First-principles data

Calculations on monoclinic Co2PtCuO4 (space group No. 10) (1/1 superlattice) with DFT (PBEsol) yield a formation energy from the elements of -0.93 eV/atom.

Calculations on BaSrCuO3 (space group Pmmm) (1 + 1 superlattice) with HSE06 hybrid DFT yield a formation energy from the elements of -1.98 eV/atom.

Calculations on BiSbNb2O8 (space group Cm) (1 + 1 superlattice) with WC yield a formation energy from the elements of -2.17 eV/atom.

Calculations on IrSnS (space group P21/c) with DFT-LDA (remark: doubtful: it includes the strain energy of another functional's geometry) yield a formation energy from the elements of -0.58 eV/atom.